First-principles data

| Crystal | System | Functional | Remark | log10 of the HPL rate constant k∞ in s⁻¹ at 200 °C | log10 of the HPL rate constant k∞ in s⁻¹ at 300 °C | log10 of the HPL rate constant k∞ in s⁻¹ at 400 °C |
|---|---|---|---|---|---|---|
| gas-phase reaction Bi(NiPr2)3 → Bi(NHiPr)(NiPr2)2 + propene | - | transition-state theory on ωB97M(2)//PBE0-D3(BJ) | not checked against measurements | -13.2 | -8.5 | -5.2 |
| gas-phase reaction GeH3(OiPr) → GeH2 + iPrOH | - | transition-state theory on ωB97M(2)//PBE0-D3(BJ) | not checked against measurements | -12.9 | -8.3 | -5.1 |
| gas-phase reaction SiH3Br → SiH2 + HBr | - | transition-state theory on r²SCAN-D4//PBE0-D3(BJ) | not checked against measurements; the saddle lies below the separated products | -19.0 | -12.7 | -8.6 |
| gas-phase reaction Si(NEtMe)(OMe)3 → SiH(OMe)3 + MeN=CHMe | - | transition-state theory on PBE0-D3(BJ) | not checked against measurements | -20.2 | -14.4 | -10.2 |
| gas-phase reaction ZnMe(nBu) → ZnHMe + C4H8 | C4H8: 1-butene | transition-state theory on ωB97M-V//PBE0-D3(BJ) | not checked against measurements | -7.7 | -4.1 | -1.6 |
| gas-phase reaction InCl2(NiPr2) → InHCl2 + iPrN=CMe2 | - | transition-state theory on CCSD(T)//PBE0-D3(BJ) | not checked against measurements | -3.0 | -0.1 | 1.8 |
| gas-phase reaction BiH2(NEtMe) → BiH + HNEtMe | - | transition-state theory on CCSD(T)//PBE0-D3(BJ) | not checked against measurements; the products need a change of spin | -1.4 | 1.2 | 3.0 |
| gas-phase reaction Zr(NMe2)(OMe)3 → ZrH(OMe)3 + MeN=CH2 | - | transition-state theory on ωB97M-V//PBE0-D3(BJ) | not checked against measurements; the saddle lies below the separated products | -6.3 | -2.9 | -0.6 |
| gas-phase reaction In(OEt) → InH + MeCHO | - | transition-state theory on r²SCAN-D4//ωB97M-V | not checked against measurements; the saddle lies below the separated products | -1.4 | 1.9 | 4.1 |
| gas-phase reaction Hf(NMe2)3(OiPr) → Hf(NMe2)3(OH) + propene | - | transition-state theory on PBE0-D3(BJ) | not checked against measurements | -16.0 | -10.8 | -7.2 |
| gas-phase reaction V(NiPr2)4 → V(NHiPr)(NiPr2)3 + propene | - | transition-state theory on ωB97M(2)//PBE0-D3(BJ) | not checked against measurements | -20.0 | -14.2 | -10.1 |
| gas-phase reaction Ge(NMe2)2 → GeH(NMe2) + MeN=CH2 | - | transition-state theory on ωB97M(2)//PBE0-D3(BJ) | not checked against measurements | -4.3 | -1.1 | 1.1 |